Ti-Bi-O glass (cation ratio Ti:Bi = 60:40); r2SCAN+rVV10 (remark: a learned potential made the glass; this method failed its lab check; its conductivities tend to be low); vibrational thermal conductivity at 100 K in the Allen–Feldman model 0.366 W/m-K; vibrational thermal conductivity at 150 K in the Allen–Feldman model 0.531 W/m-K; vibrational thermal conductivity at 200 K in the Allen–Feldman model 0.653 W/m-K; vibrational thermal conductivity at 250 K in the Allen–Feldman model 0.740 W/m-K; vibrational thermal conductivity at 400 K in the Allen–Feldman model 0.880 W/m-K; vibrational thermal conductivity at 500 K in the Allen–Feldman model 0.923 W/m-K
amorphous Si76H24 at 2.240 g/cm³; r2SCAN+rVV10 (remark: a learned potential made the glass; this method failed its lab check; its conductivities tend to be low); vibrational thermal conductivity at 100 K in the Allen–Feldman model 0.358 W/m-K; vibrational thermal conductivity at 150 K in the Allen–Feldman model 0.459 W/m-K; vibrational thermal conductivity at 200 K in the Allen–Feldman model 0.521 W/m-K; vibrational thermal conductivity at 250 K in the Allen–Feldman model 0.560 W/m-K; vibrational thermal conductivity at 400 K in the Allen–Feldman model 0.615 W/m-K; vibrational thermal conductivity at 500 K in the Allen–Feldman model 0.630 W/m-K
amorphous B45Si32P23 oxide; r2SCAN+rVV10 (remark: a learned potential made the glass; the cells have voids; this method failed its lab check; its conductivities tend to be low); vibrational thermal conductivity at 600 K in the Allen–Feldman model 0.899 W/m-K
amorphous B61P22Ca17 oxide; r2SCAN+rVV10 (remark: a learned potential made the glass; this method failed its lab check; its conductivities tend to be low); vibrational thermal conductivity at 600 K in the Allen–Feldman model 0.850 W/m-K
amorphous Zn46In26Hf15Ga13 oxide; r2SCAN+rVV10 (remark: a learned potential made the glass; this method failed its lab check; its conductivities tend to be low); vibrational thermal conductivity at 100 K in the Allen–Feldman model 0.449 W/m-K; vibrational thermal conductivity at 150 K in the Allen–Feldman model 0.589 W/m-K; vibrational thermal conductivity at 200 K in the Allen–Feldman model 0.686 W/m-K; vibrational thermal conductivity at 250 K in the Allen–Feldman model 0.753 W/m-K; vibrational thermal conductivity at 400 K in the Allen–Feldman model 0.855 W/m-K; vibrational thermal conductivity at 500 K in the Allen–Feldman model 0.885 W/m-K
amorphous Hf76Al12Zr12 oxide; r2SCAN+rVV10 (remark: a learned potential made the glass; this method failed its lab check; its conductivities tend to be low); vibrational thermal conductivity at 600 K in the Allen–Feldman model 1.05 W/m-K
Si$_{0.183}$C$_{0.699}$N$_{0.118}$:H glass (7 at.% H, 2.891 g/cm3); r2SCAN+rVV10 (remark: a learned potential made the glass; the alloy has partly unmixed; this method failed its lab check; its conductivities tend to be low); vibrational thermal conductivity at 100 K in the Allen–Feldman model 0.449 W/m-K; vibrational thermal conductivity at 150 K in the Allen–Feldman model 0.779 W/m-K; vibrational thermal conductivity at 200 K in the Allen–Feldman model 1.07 W/m-K; vibrational thermal conductivity at 250 K in the Allen–Feldman model 1.30 W/m-K; vibrational thermal conductivity at 400 K in the Allen–Feldman model 1.74 W/m-K; vibrational thermal conductivity at 500 K in the Allen–Feldman model 1.90 W/m-K
amorphous Hf48Ba40Ti12 oxide; r2SCAN+rVV10 (remark: a learned potential made the glass; this method failed its lab check; its conductivities tend to be low); vibrational thermal conductivity at 600 K in the Allen–Feldman model 0.647 W/m-K
germanium-arsenic-tellurium glass (34 at.% Ge, 26 at.% As and 40 at.% Te); r2SCAN+rVV10 (remark: a learned potential made the glass; this method failed its lab check; its conductivities tend to be low); vibrational thermal conductivity at 600 K in the Allen–Feldman model 0.151 W/m-K
amorphous Al32Ta7Te61 oxide; r2SCAN+rVV10 (remark: a learned potential made the glass; this method failed its lab check; its conductivities tend to be low); vibrational thermal conductivity at 100 K in the Allen–Feldman model 0.309 W/m-K; vibrational thermal conductivity at 150 K in the Allen–Feldman model 0.404 W/m-K; vibrational thermal conductivity at 200 K in the Allen–Feldman model 0.469 W/m-K; vibrational thermal conductivity at 250 K in the Allen–Feldman model 0.517 W/m-K; vibrational thermal conductivity at 400 K in the Allen–Feldman model 0.596 W/m-K; vibrational thermal conductivity at 500 K in the Allen–Feldman model 0.622 W/m-K
germanium-tellurium-selenium glass (15 at.% Ge, 35 at.% Te and 50 at.% Se); r2SCAN+rVV10 (remark: a learned potential made the glass; this method failed its lab check; its conductivities tend to be low); vibrational thermal conductivity at 600 K in the Allen–Feldman model 0.126 W/m-K
arsenic-sulfur glass (16 at.% As and 84 at.% S); r2SCAN+rVV10 (remark: a learned potential made the glass; this method failed its lab check; its conductivities tend to be low); vibrational thermal conductivity at 600 K in the Allen–Feldman model 0.164 W/m-K